Calculations on the Ba–F complex (BaHf–FO) in baddeleyite-type HfO2 (O site type: 3 × Hf at mean 2.08 Å, spin polarization 1 μB at q = 0 and 0 μB at q = -1) with HISS (remark: one charge is never the lowest (negative U); such values missed their lab check) yield a PL FWHM (0 K, electron capture, initial charge 0) of 0.58 eV.